GeTiO4 [P21]
functional: LAK
remark: doubtful: it includes the strain energy of another functional's geometry
formation energy per atom: -2.5 eV atom⁻¹

Mg2CdZnO4 [P4mm]
functional: DFT (PBE)
formation energy per atom: -1.9 eV atom⁻¹

Pb3S2Te [I4/mmm]
functional: DFT (PBE)
formation energy per atom: -0.5 eV atom⁻¹

Cd4P2Se [P-6m2]
functional: DFT (PBEsol)
formation energy per atom: -0.1 eV atom⁻¹

HfBa2Te4 [I4/mmm]
functional: DFT (PBEsol)
formation energy per atom: -1.3 eV atom⁻¹

ordered AuBr0.5I0.5 [R3m]
functional: PET-OMat-S (machine-learned potential)
formation energy per atom: 0.0 eV atom⁻¹

InSbSe3, 2D slab
functional: DFT (PBEsol)
formation energy per atom: -0.4 eV atom⁻¹

Fe11Mn4Mo2C5 [C2/m]
functional: DFT (PBE)
formation energy per atom: 0.0 eV atom⁻¹

TaInSe2 [P-6m2]
functional: DFT (PBEsol)
formation energy per atom: -0.7 eV atom⁻¹

Zn2Cd3MgS6 [P3m1]
functional: DFT (PBE)
formation energy per atom: -0.8 eV atom⁻¹

ordered In0.6Ga0.2Al0.2Sb [Cm]
functional: revPBE+D3(BJ)
remark: doubtful: it includes the strain energy of another functional's geometry
formation energy per atom: 0.0 eV atom⁻¹

LiYOSe [P3m1]
functional: DFT (PBE)
formation energy per atom: -2.2 eV atom⁻¹

ordered In0.75Al0.25As [Pmmm]
functional: DFT-LDA
formation energy per atom: 0.0 eV atom⁻¹

ordered AuCl0.5Br0.5 [Amm2]
functional: DFT (PBEsol)
formation energy per atom: 0.1 eV atom⁻¹

Hf2Ti4C5 [R-3m]
functional: DFT (PBEsol)
formation energy per atom: -0.7 eV atom⁻¹

Sn3VS8 [Pmm2]
functional: r2SCAN meta-GGA
remark: doubtful: it includes the strain energy of another functional's geometry
formation energy per atom: -0.3 eV atom⁻¹